First-principles data

Crystal & Space group & Theory & Result \\
\hline
C14 WFe2 & - & DFT-r2SCAN & W root mean square displacement (1D RMSD) at 0 K 0.029 Å; Fe root mean square displacement (1D RMSD) at 0 K 0.037 Å \\
Sc6TaO12 & R-3 & DFT-r2SCAN & Sc root mean square displacement (1D RMSD) at 0 K 0.044 Å; Ta root mean square displacement (1D RMSD) at 0 K 0.030 Å; O root mean square displacement (1D RMSD) at 0 K 0.057 Å \\